Computed values

At the r2SCAN meta-GGA level, a neutral silver monovacancy (V(Ag)) (site 1 of 2) in Ag3 Cu1 Pd12 (P4/mmm, tetragonal) (32-atom cell, from the pure elements) shows a defect formation energy of 1.52 eV.